When TaSnS₄ (P2₁/m, #11) is calculated with rev-vdW-DF2, the near-Fermi-level density of states (DOS, window half-width ≈ 0.4 eV) is 0.266 states/eV per atom.
We ran DFT (PBEsol) on a Ru₂Si(010) slab (Pnma, #62) (6.0 Å thick film) and found that its electron work function is 4.91 eV.
We ran r²SCAN+rVV10 on the point defect In_Pd in PdTe₅ (P2/m, #10) (site fraction 1/4) and found that its near-Fermi-level density of states (DOS, window half-width ≈ 0.4 eV) is 0.426 states/eV per atom.
When a MgRh₂Zn₂(100) slab (P4/mbm, #127) (3.4 Å thick film) is calculated with DFT-LDA (remark: doubtful: it includes the strain energy of another functional's geometry), the γ_surf is 1.60 J/m².
We ran DFT-LDA on the (101) surface of Sr2Pd (I4/mcm) (7.6 Å film) (remark: doubtful: the cell's symmetry or starting geometry may have kept it from a lower structure) and found that its γ_surf is 0.75 J/m².
When the point defect Hᵢ× in HPbSeBr (C2/m, #12) (24-site supercell, all Δμ = 0 relative to the elemental phases) is calculated with DFT-LDA (remark: doubtful: it includes the strain energy of another functional's geometry), the formation energy is 0.85 eV.
We ran MS-B86bl on Ba2SmCu3O6 (P4/mmm) and found that its near-Fermi-level density of states (DOS, window half-width ≈ 0.4 eV) is 0.576 states/eV per atom, its spin polarisation near the Fermi level is 44.83 % and its largest atomic spin magnetic moment is 4.980 Bohr magnetons.
When La substituting for Y (15-fold site) in Y5Sn3 (P63/mcm) (1 in 20) is calculated with r2SCAN meta-GGA, the substitution energy E_sub is 0.23 eV.
When the point defect Se_Te (site 5 of 7) in Bi₂Sb₄S₂Te₇ (P3m1, #156) (site fraction 1/21) is calculated with r²SCAN+rVV10 (remark: doubtful: the cells may differ in a second way, such as a distortion that only some of them made, so their differences needn't come from the stated change), the substitution energy E_sub is -0.36 eV.
When MgZn₇S₄Se₄ (Cm, #8) is calculated with HSE03, the calculated largest energy gap near the Fermi level is 2.556 eV and the calculated ε(lowest unoccupied) − ε(highest occupied) is 2.556 eV.
We ran PBEsol+SOC on MoCr₃Rh₄ (I4/mmm, #139) (remark: not the ground state) and found that its near-Fermi-level density of states (DOS, window half-width ≈ 0.2 eV) is 0.833 states/eV per atom, its largest atomic spin magnetic moment is 0.858 Bohr magnetons and its largest single-atom μ_orb (magnitude) is 0.007 Bohr magnetons.
We ran DFT (PBEsol) on Y₄CoAg (C2/c, #15) and found that its formation energy is -0.18 eV atom⁻¹.